DFT results

We ran r²SCAN+rVV10 on a full inhibitor layer of butylphosphonic acid (bound by BuPO3H2 → PC4H10O3* + H*) on clean C54-TiSi₂(001) surface (1.57 nm² supercell, coverage of 3.8 molecules/nm²) (remark: this method missed its lab check on layers' densities and losses; sensitive to the site; the slab has a lower form) and found that its mean reaction energy per molecule is -3.13 eV and its reaction energy of putting back the most weakly held molecule is -2.49 eV.
We ran HSE06-D3(BJ)//r²SCAN+rVV10 on the reaction In(CH3)* + F* + Al(CH3)3(g) → In(CH3)2* + AlF(CH3)2(g) at a top In atom (originally bonded to 3 O and 3 F) on fluorinated bixbyite In₂O₃(111) with 3.4 F/nm² (surface unit cell of 1.78 nm²) (remark: not checked against measurements; a state may be metastable) and found that its reaction energy of the ligand's uptake is 0.88 eV.
When the reaction B-O-H* + Hf(NMe2)4 → B-O-Hf(NMe2)3* + HNMe2 (next cycle's ligand exchange; following O-H* + BCl3 → O-BCl2* + HCl and then O-BCl2* + H2O → O-BCl(OH)* + HCl and then O-BCl(OH)* + H2O → O-B(OH)2* + HCl; the grafted B is bonded to one O of the surface) on low-cristobalite SiO₂(101) with 4.9 single silanol groups per square nanometre (surface cell area 1.63 nm²) is calculated with transition-state theory on r²SCAN+rVV10 (remark: this method missed its lab check on barriers; a lower path may exist; the products lie above the transition state), the log10 of the rate constant of crossing the barrier in s⁻¹ (from the adsorbed state, 100 °C) is 6.8, the log10 of the rate constant of crossing the barrier in s⁻¹ (from the adsorbed state, 200 °C) is 8.0, the log10 of the rate constant of crossing the barrier in s⁻¹ (from the adsorbed state, 300 °C) is 8.8 and the log10 of the rate constant of crossing the barrier in s⁻¹ (from the adsorbed state, 400 °C) is 9.3.
When an O atom (bonded to 4 In at 2.11 to 2.44 Å) in amorphous In-Ga-Zn oxide (In:Ga:Zn = 10:1:1) (defect-free, quenched sample 3) is calculated with r²SCAN with semicore states (remark: such values missed their lab check; a learned potential made the glass), the quadrupole coupling C_Q of ¹⁷O is 2.21 MHz.
We ran r2SCAN meta-GGA on a Ga atom (bonded to 5 O; 3.08 Å from the defect) at interstitial H (charge +1; as a hydroxyl; nearest metals Ga at 2.5 Å, In at 2.7 Å, In at 2.8 Å, Ga at 3.1 Å and In at 3.1 Å) in InGaZnO₄ with an amorphous structure (remark: such values missed their lab check; a learned potential made the glass; the sign means little, as η is near 1) and found that its quadrupole coupling C_Q of ⁷¹Ga is -11.6 MHz and its field-gradient asymmetry η is 0.95.
When the gas-phase reaction AlH2I → AlH2 + I is calculated with a collision-limit estimate on r²SCAN-D4//PBE0-D3(BJ) (remark: not checked against measurements), the log10 of an upper bound on the high-pressure rate constant in s⁻¹ (200 °C) is -21.6, the log10 of an upper bound on the high-pressure rate constant in s⁻¹ (300 °C) is -15.0 and the log10 of an upper bound on the high-pressure rate constant in s⁻¹ (400 °C) is -10.4.
We ran rev-vdW-DF2 on the band of the Al-O stretch of OH bonded to two Al and Hf (mixed with the motion of the slab's own bonds; skeletal bend at Al bonded to six O; one mode per cell) at the reacting site before the step O-HfCl3* + H2O → O-HfCl2(OH)* + HCl (earlier: HfCl4 binds at O-H and loses Cl as HCl) on α-Al₂O₃(0001) (hydroxylated, bridging OH: 15.3 nm⁻²) (1.4 nm² supercell) (remark: such values missed their lab check in r2SCAN+rVV10; less sure, as it couples to atoms that were held) and found that its harmonic wavenumber is 615 cm-1.
When HfO₂ (T phase, P42/nmc symmetry) (polar-phase (011) in-plane lattice, ε_∥ = +3%, this phase in its lowest-energy epitaxial orientation) is calculated with HSE06 on r²SCAN+rVV10 geometries (remark: the same calculation in r2SCAN+rVV10 missed its lab check; the tetragonal cell is distorted, and is tetragonal only on average), the energy relative to the polar Pca21 film is 59.3 meV per formula unit.
We ran rev-vdW-DF2 on atomic Br adsorbed on Mo/N-terminated β-Mo2N(001) and found that its zero-point energy change on adsorption is 0.01 eV, its net Bader charge on the adsorbate is -0.53 e, its work function change on adsorption (one adsorbate per 1.08 nm²) is 0.10 eV and its highest harmonic wavenumber of the adsorbate is 124 cm-1.
We ran rev-vdW-DF2 on cyclo[C(C)CHCHCHCH]* + * → cyclo[C(C)CCHCHCH]* + H* over Rh(211) (remark: this method missed its lab check) and found that its activation barrier from the adsorbed reactant is 0.82 eV.
We ran PBEsol ΔSCF on r²SCAN+rVV10 geometries on a C atom (in C10H14IrO4; bonded to H and 2 C; one of 2 alike) of the adsorbed product of the step N-H* + Ir(acac)3 → N-Ir(acac)2* + Hacac on β-Si3N4(0001) with 6.0 NH2 and 6.0 NH per nm² (coverage 0.67 per nm²) (remark: not checked against measurements; the product may have lower forms; less sure, as electrons probably drifted into a level that the hole pulls down) and found that its core-level C 1s binding-energy shift (relative to C bonded to H and 2 C in gaseous Ir(acac)3) is -0.78 eV.
When interstitial N at the metastable form of the coincidence interface of Si-terminated NiSi2(111) with N-terminated TiN(111) (A = 0.88 nm² per solute, coincidence lattice of 7:12 surface meshes, azimuthal rotation 10.9°, TiN strained by -2.8% and -2.8%) is calculated with RPBE (remark: the same calculation in r2SCAN missed its lab check; an idealized interface, with no sites tried inside the TiN; the clean interface may be only metastable; the conductor would break within itself first; the fracture surfaces are metastable), the Rice-Wang change in the work of separation per solute atom (negative if embrittling) (solute on the TiN fracture surface) is -0.13 eV.
We ran HSE06 on r²SCAN geometries on an O atom (bonded to 2 In and 1 Ga; 2.68 Å from the defect) at interstitial H (charge -1; as a hydroxyl; nearest metals Zn at 2.4 Å, Zn at 2.6 Å, In at 2.7 Å, In at 2.7 Å and Zn at 2.8 Å) in amorphous In-Ga-Zn oxide (In:Ga:Zn = 2:1:3) (remark: such values missed their lab check; a learned potential made the glass; it may ionize in a larger cell; metals trap two of the electrons, and in HSE06 such forms are almost never as stable as charge +1; includes a lasting rearrangement of the glass) and found that its quadrupole coupling C_Q of ¹⁷O is 4.72 MHz.
We ran ωB97M-V//PBE0-D3(BJ) on the gas-phase reaction Zn(OMe)2 + HF → ZnF(OMe) + MeOH (remark: not checked against measurements; the saddle lies below the separated products; the reactants first form a complex; the barrier from the reactants' complex may be much higher) and found that its activation enthalpy at 298 K (one step, from separated reactants) is -50.6 kJ/mol, its Gibbs energy of activation at 298 K and 1 bar (one step, from separated reactants) is -9 kJ/mol, its Gibbs energy of activation at 500 K and 1 bar (one step, from separated reactants) is 20 kJ/mol and its Gibbs energy of activation at 700 K and 1 bar (one step, from separated reactants) is 50 kJ/mol.
We ran harmonic transition-state theory on rev-vdW-DF2 on the step from cyclo[CCHCH₂CH(O)CHCH]* and O* (initial state) to cyclo[CCHCHCH(O)CHCH]* and OH* (final state) on the Ru(10-15) facet (remark: this method missed its lab check on barriers) and found that its log10 of the forward rate constant in s⁻¹ (200 °C, per site at unit coverages) is -3.5, its log10 of the forward rate constant in s⁻¹ (300 °C, per site at unit coverages) is -0.6, its log10 of the forward rate constant in s⁻¹ (400 °C, per site at unit coverages) is 1.5 and its log10 of the backward rate constant in s⁻¹ (300 °C, per site at unit coverages) is -2.7.
We ran r²SCAN+rVV10 on a 1T-HfS₂-monolayer-supported Ru4 cluster (unreacted with the surface) (remark: this method missed its lab check; rests on an intact structure that is metastable against reacting with the surface; the flat form isn't level) and found that its energy of the heaped or upright form less the flat-lying form is 2.27 eV.